formula & system & method & remark & result \\
\hline
SiCl2I adsorbed on Si-terminated ZrSi2(021) (axes c < a < b) & - & rev-vdW-DF2 & - & q_ads (Bader) -0.44 e; ΔWF on adsorption, 0.92 nm² per adsorbate -0.18 eV; highest harmonic wavenumber of the adsorbate 524 cm^-1 \\
atomic Cl coadsorbed with 7.8 preadsorbed CO per nm² on Ir(111) & periodic surface cell of 1.03 square nanometres & rev-vdW-DF2 & the layer rearranges into a higher form than its reference, and a lower one may exist & q_ads (Bader) -0.34 e; work-function difference between the surface with and without the adsorbate -0.02 eV; highest harmonic wavenumber of the adsorbate 232 cm^-1 \\
C2H4 adsorbed on Si(111) with monolayer CH3 termination of the top Si atoms & undissociated, 0.87 molecules/nm² & r2SCAN+rVV10 & at best metastable, as a reacted form is lower in r2SCAN+rVV10 & adsorbate net charge from Bader analysis 0.00 e; adsorption-induced vacuum level shift -0.01 eV \\
SiH3SiH2 adsorbed on Si-terminated C54-TiSi2(111) precovered with 10.3 Cl per nm² & 1.36 nm² cell & rev-vdW-DF2 & the surface itself rearranges; the layer rearranges into a higher form than its reference, and a lower one may exist; the layer has a lower arrangement that the search missed; may include a further rebuilding of the surface & q_ads (Bader) 0.19 e; work-function difference between the surface with and without the adsorbate -0.18 eV; highest harmonic wavenumber of the adsorbate 2175 cm^-1 \\
TaF5 adsorbed on bare Ge(100), with buckled dimers (p(2×2)) & coverage 0.78 per nm², intact & r2SCAN+rVV10 & - & adsorbate net charge from Bader analysis -0.34 e; adsorption-induced vacuum level shift 0.40 eV \\
SiClI2* on Si/Ti-terminated Ti5Si3(0001) & - & rev-vdW-DF2 & the program warned about an electronic state; some starts fell apart, so it may be short-lived & q_ads (Bader) -0.92 e; ΔWF on adsorption, 1.44 nm² per adsorbate -0.01 eV; highest harmonic wavenumber of the adsorbate 396 cm^-1 \\
Ir(CH3C(CH2)CH3)(CO)3 on the mixed Al/Ir termination of IrAl(110) & - & rev-vdW-DF2 & - & q_ads (Bader) -1.05 e; ΔWF on adsorption, 1.79 nm² per adsorbate -0.19 eV; highest harmonic wavenumber of the adsorbate 3116 cm^-1 \\
PCl3 on Ru(0001) precovered with 0.25 ML O in hcp sites, (2×2) cell & undissociated, 0.99 molecules/nm² & r2SCAN+rVV10 & at best metastable, as a reacted form is lower in r2SCAN+rVV10 & adsorbate net charge from Bader analysis -0.03 e; ΔΦ_ads -0.13 eV \\
SiH3SiH2 adsorbate on a NiSi(111) slab with Ni/Si termination and 1.9 preadsorbed C5H5 per nm² & periodic surface cell of 1.54 square nanometres & rev-vdW-DF2 & - & q_ads (Bader) -0.10 e; work-function difference between the surface with and without the adsorbate 0.29 eV; highest harmonic wavenumber of the adsorbate 2143 cm^-1 \\
N2H4(ads) on NH-precovered Rh(111) with a NH areal density of 4.0 × 10^14 cm⁻² & periodic surface cell of 1.01 square nanometres & rev-vdW-DF2 & - & q_ads (Bader) 0.18 e; work-function difference between the surface with and without the adsorbate -0.30 eV; highest harmonic wavenumber of the adsorbate 3381 cm^-1 \\
CHCHCHCHCHCH on Cu(111) & - & rev-vdW-DF2 & - & q_ads (Bader) -0.92 e; ΔWF on adsorption, 0.9 nm² per adsorbate -0.90 eV; highest harmonic wavenumber of the adsorbate 3020 cm^-1 \\
NbCl5 adsorbate on the clean (0001) surface of cobalt & undissociated, 1.19 molecules/nm² & r2SCAN+rVV10 & - & adsorbate net charge from Bader analysis -1.15 e; ΔΦ_ads 0.50 eV; magnitude of the net Hirshfeld spin moment on the adsorbate 1.25 μB \\
CHCHCHCHC* on Al/Ni-terminated NiAl(110) & - & rev-vdW-DF2 & - & q_ads (Bader) -1.87 e; ΔWF on adsorption, 0.94 nm² per adsorbate -0.63 eV; highest harmonic wavenumber of the adsorbate 3075 cm^-1 \\
SiF2 on O-precovered Mo(110) (10.7 O/nm²) & periodic surface cell of 1.12 square nanometres & rev-vdW-DF2 & the layer rearranges into a higher form than its reference, and a lower one may exist; the layer has a lower arrangement that the search missed & q_ads (Bader) -0.28 e; work-function difference between the surface with and without the adsorbate 0.38 eV; highest harmonic wavenumber of the adsorbate 881 cm^-1 \\
atomic I adsorbed on Si-terminated PtSi(011) (axes b < a < c) precovered with 6.3 Cl per nm² & 1.58 nm² cell & rev-vdW-DF2 & the surface itself rearranges & q_ads (Bader) -0.14 e; work-function difference between the surface with and without the adsorbate -0.12 eV; highest harmonic wavenumber of the adsorbate 119 cm^-1 \\
(3-aminopropyl)triethoxysilane adsorbed on amorphous Si2N2O with 1.7 NH2, 3.4 OH and 3.4 NH per nm² & undissociated, 0.85 molecules/nm² & r2SCAN+rVV10 & one small patch, and a learned potential made the glass; the surface is metastable, as it has a lower form & adsorbate net charge from Bader analysis 0.10 e; adsorption-induced vacuum level shift -0.70 eV \\
EtSH adsorbed on hydroxylated monoclinic HfO2(-111), with 2.3 terminal OH and 2.3 bridging OH per nm² & undissociated, 0.76 molecules/nm² & r2SCAN+rVV10 & - & adsorbate net charge from Bader analysis 0.04 e; adsorption-induced vacuum level shift -0.30 eV \\
ZrCl4 adsorbed on W(110)-(2×1)-O with 0.5 ML O in threefold hollows & undissociated, 0.88 molecules/nm² & r2SCAN+rVV10 & at best metastable, as a reacted form is lower in r2SCAN+rVV10 & adsorbate net charge from Bader analysis -0.07 e; ΔΦ_ads 0.55 eV \\
Ti(NH2)Cl3* on N/Ti-terminated TiN(100) & - & rev-vdW-DF2 & - & q_ads (Bader) -0.80 e; ΔWF on adsorption, 1.07 nm² per adsorbate 0.81 eV; highest harmonic wavenumber of the adsorbate 3455 cm^-1 \\
MeOH adsorbed on chlorinated rutile TiO2(110), with 2.6 terminal Cl and 2.6 bridging Cl per nm² & undissociated, 0.87 molecules/nm² & r2SCAN+rVV10 & - & adsorbate net charge from Bader analysis 0.07 e; adsorption-induced vacuum level shift -0.48 eV \\
InMe3 adsorbed on β-Si3N4(0001) with 6.0 F and 6.0 NH per nm² & undissociated, 0.67 molecules/nm² & r2SCAN+rVV10 & - & adsorbate net charge from Bader analysis 0.03 e; adsorption-induced vacuum level shift 0.09 eV \\
Rh(CH2CHCH2)2 adsorption on Si-terminated MnP-type RhSi(011), axes ordered b < a < c & - & rev-vdW-DF2 & - & q_ads (Bader) -1.18 e; ΔWF on adsorption, 1.58 nm² per adsorbate -0.46 eV; highest harmonic wavenumber of the adsorbate 3121 cm^-1 \\
MoOCl4 adsorbed on the amorphous SiO2 surface carrying 4.1 OH per square nanometre & undissociated, 0.69 molecules/nm² & r2SCAN+rVV10 & one small patch, and a learned potential made the glass; the surface is metastable, as it has a lower form & adsorbate net charge from Bader analysis -0.02 e; adsorption-induced vacuum level shift 0.29 eV \\
Co(CH2CHCH2)(CO)3 on Al/Co-terminated CoAl(110) with 6.3 preadsorbed CH3 per nm² & periodic surface cell of 1.6 square nanometres & rev-vdW-DF2 & the program warned about an electronic state & q_ads (Bader) -0.03 e; work-function difference between the surface with and without the adsorbate -0.02 eV; highest harmonic wavenumber of the adsorbate 3133 cm^-1 \\
PH3 on an isolated monolayer of WS2 & undissociated, 0.72 molecules/nm² & r2SCAN+rVV10 & - & adsorbate net charge from Bader analysis 0.01 e; adsorption-induced vacuum level shift -0.09 eV \\
HCO adsorbed on Co/Si-terminated CoSi2(110) & - & rev-vdW-DF2 & - & q_ads (Bader) -1.22 e; ΔWF on adsorption, 1.21 nm² per adsorbate -0.13 eV; highest harmonic wavenumber of the adsorbate 3008 cm^-1 \\
CHC on Al/Sc-terminated Al3Sc(111) with 13.8 preadsorbed N atoms/nm² & periodic surface cell of 1.16 square nanometres & rev-vdW-DF2 & the surface itself rearranges; the layer rearranges into a lower form than its reference; the layer is metastable & q_ads (Bader) -0.87 e; work-function difference between the surface with and without the adsorbate -0.31 eV; highest harmonic wavenumber of the adsorbate 3316 cm^-1 \\
Cl2 adsorbed on fluorinated β-Ga2O3(010), with 2.9 terminal F and 8.7 bridging F per nm² & coverage 0.73 per nm², intact & r2SCAN+rVV10 & the surface is metastable, as it has a lower form & adsorbate net charge from Bader analysis 0.06 e; adsorption-induced vacuum level shift -0.39 eV \\
CH4 on bare h-La2O3(0001) & undissociated, 0.83 molecules/nm² & r2SCAN+rVV10 & - & adsorbate net charge from Bader analysis -0.01 e; adsorption-induced vacuum level shift -0.08 eV \\
RuCl(CO) adsorbed at the Ru/Si-terminated (110) face of CsCl-type RuSi & - & rev-vdW-DF2 & - & q_ads (Bader) -0.94 e; ΔWF on adsorption, 0.97 nm² per adsorbate 0.39 eV; highest harmonic wavenumber of the adsorbate 1912 cm^-1 \\
Ni(111) slab with adsorbed atomic N & - & rev-vdW-DF2 & - & q_ads (Bader) -0.77 e; ΔWF on adsorption, 0.85 nm² per adsorbate 0.15 eV; highest harmonic wavenumber of the adsorbate 551 cm^-1 \\
pyridine adsorbed on a free monolayer of MoS2, with one top S in 16 missing & undissociated, 0.72 molecules/nm² & r2SCAN+rVV10 & - & adsorbate net charge from Bader analysis 0.02 e; adsorption-induced vacuum level shift -0.15 eV \\